Calculated properties

formula; case; functional; remark; result
clean Mo(110) surface; "reaction CoCp2 → C10H9Co* + H* (by C-H scission; CoCp2 = bis(cyclopentadienyl)cobalt), 1.12 nm² supercell, gas pressure 10 Pa"; transition-state theory on optB88-vdW//r2SCAN+rVV10; "r2SCAN+rVV10 missed its lab check on sticking probabilities; crowded by its periodic images; the adsorbed molecule has a nearly broken bond"; "Arrhenius activation energy of the reaction from the adsorbed state (250 °C) 0.46 eV; log10 of the rate constant of the reaction from the adsorbed state in s⁻¹ (250 °C) 8.8"
amorphous SiO2 with 4.1 F per nm²; reaction Ru(PhEt)(Et-chd) → Ru(PhEt)* + Et-chd (Ru(PhEt)(Et-chd) = (1-ethyl-1,4-cyclohexadiene)(ethylbenzene)ruthenium), 1.45 nm² cell; optB88-vdW//r2SCAN+rVV10; "r2SCAN+rVV10 missed its lab check on barriers; a higher saddle may lie on the way; a lower path may exist; a structure isn't fully relaxed; an unconfirmed saddle; one patch of a glass that a learned potential made; the slab has a lower form"; transition-state energy (relative to the separated reactants) 0.89 eV
hydroxylated monoclinic ZrO2(-111), with 4.5 bridging OH per nm²; reaction Ru(acac)3 → Ru(acac)2* + acac* (Ru(acac)3 = tris(acetylacetonato)ruthenium), 1.33 nm² cell; rev-vdW-DF2//r2SCAN+rVV10; "r2SCAN+rVV10 missed its lab check on barriers; a lower, reacted state exists"; activation barrier (from the adsorbed state) 1.01 eV
NH2/NH-terminated amorphous Si3N4 (4.3 NH2/nm², 4.3 NH/nm²); "H2 adsorbed on a full inhibitor layer of butyltrihydroxysilane (bound by Si(nBu)(OH)3 + NH2* → SiC4H11O3* + NH3; 3.4 per nm²), 1.16 nm² supercell, gas pressure 10 Pa"; transition-state theory on optB88-vdW//r2SCAN+rVV10; "r2SCAN+rVV10 missed its lab check on layers' densities and losses; one patch of a glass that a learned potential made; the slab has a lower form"; log10 of the equilibrium fractional coverage by the intact molecule, ignoring reactions (250 °C) -8.4
amorphous HfO2 with 6.7 OH per nm²; "ZrCl4 adsorbed on a full inhibitor layer of aniline (bound by aniline + OH* → C6H6N* + H2O; 4.2 per nm²), 1.19 nm² cell"; transition-state theory on rev-vdW-DF2//r2SCAN+rVV10; "not checked against measurements; one patch of a glass that a learned potential made; with estimated vibrations"; log10 of the rate constant of molecular desorption in s⁻¹ (150 °C) 12.8
dimerized (100) face of Si0.5Ge0.5 (2×1 reconstruction, every dimer atom singly H-terminated); reaction Si-H* + RuO4 → Si-(RuO4·H)*, 1.22 nm² supercell, gas pressure 10 Pa; transition-state theory on r2SCAN+rVV10; "this method missed its lab check on sticking probabilities; a lower, reacted state exists; one random arrangement of the alloy"; "Arrhenius activation energy of the reaction from the adsorbed state (250 °C) 0.08 eV; log10 of the prefactor of the reaction from the adsorbed state in s⁻¹ (250 °C) 12.4; log10 of the rate constant of the reaction from the adsorbed state in s⁻¹ (250 °C) 11.7; log10 of the reverse rate constant in s⁻¹ (250 °C) -10.9; log10 of the reaction probability per collision (250 °C) -0.5"
wz-CoO(0001) with 5.7 bridging OH nm⁻², as a model of the native oxide on cobalt; "reaction O-[C6H11]* + HfCl4 → O-HfCl3* + [C6H11]Cl at a full inhibitor layer of 3-hexyne (bound by hexyne + H* → C6H11*; 2.8 per nm²), 1.40 nm² supercell, gas pressure 10 Pa"; transition-state theory on HSE06-D3(BJ)//r2SCAN+rVV10; "not checked against measurements; from a constrained structure, not a true saddle; the final products' energy is unknown; with estimated vibrations"; "log10 of the net rate per site in s⁻¹, ignoring competing reactions (150 °C) -33.0; log10 of the net rate per site in s⁻¹, ignoring competing reactions (250 °C) -26.9; log10 of the net rate per site in s⁻¹, ignoring competing reactions (350 °C) -22.7"
W(110), with half a layer of O in threefold hollows (2×1); reaction Ru(tmm)(CO)3 → Ru(CO)3* + tmm* (Ru(tmm)(CO)3 = tricarbonyl(trimethylenemethane)ruthenium), 1.13 nm² cell; optB88-vdW//r2SCAN+rVV10; not checked against measurements; reaction energy (from the separated reactants to the adsorbed products, with the surface annealed) -1.99 eV
clean TiN(100) surface; "reaction [C2H5S]* + Ru(tmm)(CO)3 → [C2H5S]Ru(tmm)(CO)2* + CO (Ru(tmm)(CO)3 = tricarbonyl(trimethylenemethane)ruthenium) at a full inhibitor layer of diethyl disulfide (bound by Et2S2 → 2 C2H5S*; 2.8 per nm²), 1.78 nm² supercell, gas pressure 10 Pa"; transition-state theory on rev-vdW-DF2//r2SCAN+rVV10; "not checked against measurements; a higher saddle may lie on the way; from a constrained structure, not a true saddle; other bonds change too; with estimated vibrations"; log10 of the reverse rate constant in s⁻¹ (250 °C) 5.6
clean Pt(111) surface; "H2 adsorbed on a full inhibitor layer of 3-hexyne (bound by hexyne → C6H9* + ½ H2; 3.0 per nm²), in-plane cell area 1.67 nm²"; transition-state theory on rev-vdW-DF2//r2SCAN+rVV10; r2SCAN+rVV10 missed its lab check on layers' densities and losses; "log10 of the rate constant of molecular desorption in s⁻¹ (150 °C) 12.3; log10 of the rate constant of molecular desorption in s⁻¹ (250 °C) 12.3; log10 of the rate constant of molecular desorption in s⁻¹ (350 °C) 12.3; log10 of the rate constant of molecular desorption in s⁻¹ (450 °C) 12.2"
clean Ru(0001) surface; "RuO4 adsorbed on a full inhibitor layer of 1-hexyne (bound by BuCCH → C6H9* + ½ H2; 6.3 per nm²), less one molecule per cell,, 1.57 nm² supercell, gas pressure 10 Pa"; transition-state theory on rev-vdW-DF2//r2SCAN+rVV10; "not checked against measurements; it binds more strongly between the inhibitors; the adsorbed precursor is ionized, so this holds only at about one per cell; with estimated vibrations"; log10 of the equilibrium fractional coverage by the intact molecule, ignoring reactions (250 °C) -5.5
Cl-terminated Si(100)-(2×1), one Cl per surface dimer atom; reaction Cl* + Hf(NEtMe)4 → NEtMe* + HfCl(NEtMe)3 (Hf(NEtMe)4 = tetrakis(ethylmethylamido)hafnium), in-plane cell area 1.18 nm²; HSE06-D3(BJ)//r2SCAN+rVV10; "r2SCAN+rVV10 missed its lab check on barriers; a lower path may exist; an electron probably moves on adsorption; crowded by its periodic images"; activation barrier (from the adsorbed state) 1.43 eV
bare CoSi2(111), ending in a Si-Co-Si trilayer; "reaction [C4H9S]* + MoCl5 → Cl* + [C4H9S]MoCl4 at a full inhibitor layer of butanethiol (bound by BuSH → C4H9S* + H*; 3.6 per nm²), 1.10 nm² cell, gas at 10 Pa"; transition-state theory on optB88-vdW//r2SCAN+rVV10; "not checked against measurements; each molecule is taken to wait as the bound ion; the adsorbed precursor is ionized, so this holds only at about one per cell; with estimated vibrations"; "Arrhenius activation energy of the reaction from the adsorbed state (400 °C) 1.94 eV; log10 of the rate constant of the reaction from the adsorbed state in s⁻¹ (400 °C) -3.3"
amorphous MoO3 with 4.1 OH per nm² (a model of molybdenum's native oxide), carrying the product of O-H* + Mo(NtBu)2(NMe2)2 → O-Mo(NtBu)2(NMe2)* + HNMe2; H2 adsorbed, in-plane cell area 1.46 nm²; transition-state theory on r2SCAN+rVV10; "not checked against measurements; one patch of a glass that a learned potential made"; "Arrhenius activation energy of molecular desorption (250 °C) 0.01 eV; log10 of the prefactor of molecular desorption in s⁻¹ (250 °C) 13.0; log10 of the rate constant of molecular desorption in s⁻¹ (150 °C) 12.9; log10 of the rate constant of molecular desorption in s⁻¹ (250 °C) 12.9; log10 of the rate constant of molecular desorption in s⁻¹ (350 °C) 12.9; log10 of the rate constant of molecular desorption in s⁻¹ (450 °C) 12.9"
clean Cu(111) surface; "HfCl4 adsorbed on a full inhibitor layer of butyltrihydroxysilane (bound by Si(nBu)(OH)3 → SiC4H11O3* + ½ H2; 5.4 per nm²), 1.48 nm² supercell, gas pressure 10 Pa"; transition-state theory on optB88-vdW//r2SCAN+rVV10; "not checked against measurements; the reference layer relaxed to a lower form; with estimated vibrations"; log10 of the equilibrium fractional coverage by the intact molecule, ignoring reactions (250 °C) -9.8
a-Ta2O5 with an OH site density of 4.7 sites/nm²; reaction O-H* + MoCp2H2 → O-MoH(C5H5)2* + H2 (MoCp2H2 = bis(cyclopentadienyl)dihydridomolybdenum), in-plane cell area 1.27 nm²; HSE06-D3(BJ)//r2SCAN+rVV10; "r2SCAN+rVV10 missed its lab check on barriers; a lower path may exist; a structure isn't fully relaxed; one patch of a glass that a learned potential made; the slab has a lower form"; "activation barrier (from the adsorbed state) 1.63 eV; transition-state energy (relative to the separated reactants) 0.03 eV"
RuO2/Ru(0001) with a disordered oxide layer carrying 3.8 OH per nm² (model native Ru oxide) vs a-SiO2 (4.1 OH nm⁻²); initial uptake of pentakis(dimethylamido)tantalum with no inhibitor, precursor gas at 10 Pa; transition-state theory on r2SCAN+rVV10 (no better than guessing on published processes); "this method missed its lab check on sticking probabilities; first steps on ideal surfaces, not a film's selectivity; one patch of a glass that a learned potential made; the slab has a lower form; this approach missed its lab check on selectivity; uptake on oxidised Ru may be too high"; "log10 of the uptake rate on oxidised Ru over that on SiO2 (150 °C) 0.0; log10 of the uptake rate on oxidised Ru over that on SiO2 (250 °C) 0.0; log10 of the uptake rate on oxidised Ru over that on SiO2 (350 °C) 0.0"
θ-TaN(0001), with a full layer of NH in the places of the next N; reaction N-H* + SiMe3(NMe2) → N-SiMe3* + HNMe2 (SiMe3(NMe2) = (dimethylamino)trimethylsilane), 0.89 nm² cell; RPBE//r2SCAN+rVV10; "not checked against measurements; a structure isn't fully relaxed; its electronic state is in doubt"; "reaction energy (from the separated reactants to the adsorbed products) 0.90 eV; reaction energy (from the separated reactants to the separated products) 0.60 eV; desorption energy of the gaseous product -0.30 eV"
clean Co(0001) surface; dichlorobis(cyclopentadienyl)hafnium adsorbed, in-plane cell area 0.84 nm²; rev-vdW-DF2//r2SCAN+rVV10; "this method missed its lab check on desorption; crowded by its periodic images; the adsorbed molecule has a nearly broken bond"; molecular adsorption energy (negative if bound) -1.71 eV
(0001) face of 4H-SiC with a single OH on every outermost silicon; tetrakis(ethylmethylamido)hafnium adsorbed, 1.80 nm² supercell, gas pressure 10 Pa; transition-state theory on rev-vdW-DF2//r2SCAN+rVV10; "not checked against measurements; on the hexagonally stacked one of this polytype's two terraces"; log10 of the equilibrium fractional coverage by the intact molecule, ignoring reactions (250 °C) -10.2
disordered RuO2 adlayer on Ru(0001) with surface OH coverage of 3.8 per nm² (model of native RuOx on Ru); reaction O-H* + Mo(NtBu)2(NMe2)2 → O-Mo(NtBu)(NHtBu)(NMe2)2* (Mo(NtBu)2(NMe2)2 = bis(tert-butylimido)bis(dimethylamido)molybdenum), in-plane cell area 1.57 nm²; optB88-vdW//r2SCAN+rVV10; "r2SCAN+rVV10 missed its lab check on barriers; a structure isn't fully relaxed; includes a change of the surface's moments; its electronic state is in doubt; one patch of a glass that a learned potential made"; activation barrier (from the adsorbed state) 0.86 eV
bare WC(0001), ending in W; "tetrakis(dimethylamido)hafnium adsorbed on a full inhibitor layer of aniline (bound by aniline → C6H6N* + ½ H2; 3.4 per nm²), 0.88 nm² cell"; transition-state theory on r2SCAN+rVV10; "not checked against measurements; crowded by its periodic images; the layer has a lower form; with estimated vibrations"; "Arrhenius activation energy of molecular desorption (250 °C) 0.92 eV; log10 of the prefactor of molecular desorption in s⁻¹ (250 °C) 19.1; log10 of the rate constant of molecular desorption in s⁻¹ (150 °C) 8.1; log10 of the rate constant of molecular desorption in s⁻¹ (250 °C) 10.3; log10 of the rate constant of molecular desorption in s⁻¹ (350 °C) 11.7"